Q: What does a mean-field microkinetic model on r²SCAN+rVV10//rev-vdW-DF2 (worse than guessing on published processes) give for thermal ALD of Al3Ti on Al-terminated Al3Ti(110) from Ti(N(CH3)2)2Cl2, then Al(CH3CH(CH2)CH3)3 (doses: 10 Pa for 2 s then 100 Pa for 10 s, with 5 s purges) (remark: this model missed its lab check; growth from the precursor alone may be false; the model has no sink for the precursor's carbon, so any that stays limits growth; saturation is unsure, as dense layers rebuild the surface; no growth of Al3Ti, with solid TiC favoured; that may be false, as this functional puts deposition too far uphill)?
A: The net growth per cycle (GPC) of Al at 100 °C is 0.00 atoms/nm² and the net growth per cycle (GPC) of Ti at 100 °C is 0.00 atoms/nm².